Calculated properties

| compound | space group | system | method | remark | result |
|---|---|---|---|---|---|
| amorphous In-Zn oxide (In:Zn = 1:1) | - | Zn atom (neighbours O at 1.98, 1.99 and 2.08 Å; H at 1.62 Å; nearest metal Zn at 2.73 Å; 1.62 Å from the defect) at an O vacancy holding two H (charge 0; as two H on metals; the missing O was bonded to 2 In and 2 Zn; nearest metals Zn at 2.0 Å, In at 2.1 Å, Zn at 2.5 Å, In at 2.7 Å and In at 3.4 Å) | HSE06 ΔSCF on r2SCAN geometries | not checked against measurements; a learned potential made the glass; the structure isn't a minimum in HSE06 | Zn 2p core-level binding energy shift relative to the Zn average in the defect-free film 0.11 eV |
| amorphous indium gallium zinc oxide with an atomic ratio of In:Ga:Zn = 2:1:3 | - | Zn atom (neighbours O at 1.98, 2.16, 2.17, 2.25 and 2.37 Å; H at 1.74 Å; nearest metal Zn at 2.48 Å; 1.74 Å from the defect) at an O vacancy holding one H (charge +1; as H on metal; the missing O was bonded to 1 In, 1 Ga and 2 Zn; nearest metals Zn at 1.8 Å, Zn at 1.9 Å, In at 2.2 Å, Ga at 2.3 Å and Zn at 3.4 Å) | LAK ΔSCF on r2SCAN geometries | not checked against measurements; a learned potential made the glass; without the cell's charged background, about 0.2 eV higher per unit of positive charge | Zn 2p core-level binding energy shift relative to the Zn average in the defect-free film 0.15 eV |
| zinc-blende ZnSe | F-43m | point defect In_Zn, charge +1, atom: Zn with 4 Se at 2.44 to 2.49 Å, 4.1 Å from the defect | HSE06 ΔSCF on r2SCAN geometries | such values missed their lab check, which had only other elements | Zn 2p core-level shift relative to the perfect crystal 0.38 eV |
| amorphous Al2O3 on amorphous In3GaZn2O8 | - | Zn atom (bonded to 3 O at 1.84 to 2.02 Å; 3.5 Å from the defect's centre; 0.3 Å into the amorphous In3GaZn2O8 from the interface) at an In vacancy with added 2 H (charge -1; 2.0 Å into the amorphous In3GaZn2O8 from the interface) in a stack | r2SCAN ΔSCF on HSE06 geometries | atoms' shifts narrowly missed their lab check; one small model of the interface | Zn 2p chemical shift relative to the same atom in the absence of the defect -0.20 eV |